DFT results

[HSE06] CoPd7 (Fm-3m, cubic): computed band gap = 0.00 eV
[r2SCAN] Hg2Tl4ClF3 (C222, orthorhombic): average high-frequency dielectric constant = 4.813, mean long-wavelength refractive index = 2.194
[TASK] SrCuP (F-43m, cubic): hole conductivity effective mass (directional harmonic mean) = 0.464 m₀
[PBEsol] Hg2MgZn3S6 (Cm, monoclinic): average volume per atom = 21.7 A^3/atom
[GFN1-xTB (tight binding)] Ga2AlBP4 (R3m, rhombohedral), -1.5% biaxial strain in the (11-20) plane: elastic strain energy = 4.431 meV atom⁻¹, average in-plane stress (tensile positive) = -2.445 GPa
[HSE06] FeMn3B2 (Fmm2, orthorhombic): lowest ω_opt(Γ) (< 0 if imaginary) = 93.34 1/cm
[HSE06] Ru6GeSi2 (P-62m, hexagonal): near-Fermi-level density of states (DOS, window half-width ≈ 0.2 eV) = 0.257 states/eV per atom
[PET-OMat-S (machine-learned potential)] Ta3AsP2 (P-6m2, hexagonal): bulk modulus = 188 GPa
[r2SCAN] CaZnGe (P6_3/mmc, hexagonal): average volume per atom = 21.6 A^3/atom
[PBEsol] yttrium dialuminide (P6/mmm, hexagonal), +2% biaxial strain in the (0001) plane, other dimensions held: near-Fermi-level density of states (DOS, window half-width ≈ 0.2 eV) = 0.418 states/eV per atom, avg. Fermi velocity v_F = 5.670 10⁵ m/s, average in-plane stress (tensile positive) = 3.866 GPa
[r2SCAN] Ir2InSn (P4/mmm, tetragonal): average volume per atom = 16.9 A^3/atom
[HISS] NbVS5 (Pnma) (remark: doubtful): computed band gap = 0.34 eV